Computed values

1. AgGaHg2Te4 in I-42m, no. 121: HSE06+D3 theoretical minimum direct band gap 0.73 eV, theoretical SOC-corrected band gap 0.45 eV, density 7.22 g/cm3, E_hull (compound itself excluded from the hull) 4 meV atom⁻¹
2. half-Heusler HfPtGe in F-43m: HSE theoretical band-gap energy 1.51 eV
3. LaTiRuO6 in P6322, temperature: 300: Boltzmann equation in r²SCAN+U (remark: without scattering by spins) average lattice thermal conductivity at 300 K from the Boltzmann transport equation with r2SCAN+U 5.74 W m-1 K-1, lowest directional κL at 300 K (r2SCAN+U, phonon BTE) 5.59 W m-1 K-1, ratio of maximum to minimum directional lattice thermal conductivity at 300 K from the Boltzmann transport equation with r2SCAN+U 1.04
4. Ru4ZnSi3 in R-3m: r²SCAN compression modulus 262 GPa
5. Ir2Si3 in P21/m: r²SCAN net spin moment 0.00 μB per atom
6. Be2SiO4 in R-3, temperature: 300, mass of: Si, mass: 178.5: Boltzmann equation in r²SCAN, with Si's mass set to 178.5 κl,avg (300 K, BTE, r2SCAN, mass of one element modified) 44.66 W m-1 K-1, largest eigenvalue of κ_lat (r2SCAN, phonon BTE, T = 300 K, one element's mass altered) 53.84 W m-1 K-1, minimum over directions of the lattice thermal conductivity κl at 300 K from r2SCAN Boltzmann transport with mass substitution on one element 40.07 W m-1 K-1, lattice thermal conductivity anisotropy κ_max/κ_min at 300 K with one element's mass changed (BTE, r2SCAN) 1.34, mean phonon thermal conductivity of the isotopically pure crystal at 300 K from the Boltzmann transport equation in r2SCAN, with the mass of one element altered 46.90 W m-1 K-1, r²SCAN BTE mode-averaged phonon linewidth normalized by frequency at 300 K with mass substitution on one element 0.38 %
7. BO3Rh in P6_3/m, no. 176: r²SCAN compression modulus 104 GPa
8. B6Be4O12S in P6_3mc, no. 186: r²SCAN lattice thermal conductivity κa at 300 K from r2SCAN BTE calculations 16.96 W m-1 K-1, lattice thermal conductivity along the b axis at 300 K (BTE, r2SCAN) 16.96 W m-1 K-1, phonon thermal conductivity along the c axis at 300 K from r2SCAN Boltzmann transport calculations 45.85 W m-1 K-1, phonon mean free path at 50% cumulative lattice thermal conductivity at 300 K (BTE, r2SCAN) 204.7 nm, isotope-pure κph at T = 300 K, averaged over directions (BTE, r2SCAN) 26.85 W m-1 K-1, four-phonon scattering rate of heat-carrying phonons normalized to their total rate at 300 K (Boltzmann equation, r2SCAN functional) 4.0 %